First-principles data

compound	case	method	remark	Bader charge of the attacked La [e]	Bader charge of the leaving O [e]	Bader charge of the molecule's attacking H [e]	Bader charge of the transferred H [e]
LaAlO3 with an amorphous structure	reaction La-O + H2 → La-H + H-O of one molecule with one La-O bond, at one 2.68 Å bond picked as typical, with the attacked La bonded to 6 O, and the leaving O to 1 Al and 3 La at angles of 92°, 100° and 141° to the bond, with the molecule beside it, before it reacts	r2SCAN+rVV10	a learned potential made the glass; other bonds change too	2.20	-1.51	0.02	-0.06
La2Si2O7 with an amorphous structure	reaction La-O + H2 → La-H + H-O of one molecule with one La-O bond, at one 2.36 Å bond picked for a low transition state and for a low product, with the attacked La bonded to 7 O, and the leaving O to 3 La at angles of 109° and 110° to the bond, in the product	r2SCAN+rVV10	a learned potential made the glass; other bonds change too; the attacked bond doesn't fully break	2.19	-1.35	-0.65	0.60